Calculated properties

formula	system	method	remark	average B-host bond distance d_avg (surface atomic layer) [Å]	mean B–host bond distance at a third-layer site between the dimer rows [Å]	average length of the B–host bonds in the ninth atomic layer [Å]	mean B–host bond length at a top-layer site stripped of its H [Å]
H:3C-SiC(001) (2×1 reconstruction)	neutral B atom on Si's site, A = 1.52 nm² per surface cell	r2SCAN+rVV10	a carrier lies partly on the slab's underside	1.92	1.75	1.77	2.06